Within isotropic Eliashberg theory in PBEsol, the Na-Ba-Pt compound Na<sub>3</sub>Ba<sub>5</sub>Pt (I4mm, tetragonal) is found to have a superconducting critical temperature T<sub>c</sub> from the isotropic Eliashberg equations of 0.0 K.

Ga<sub>4</sub>Te<sub>7</sub>Cl<sub>2</sub> (P2/m, monoclinic) was studied in r2SCAN+rVV10, where its ΔE<sub>f</sub> equals -0.55 eV per atom.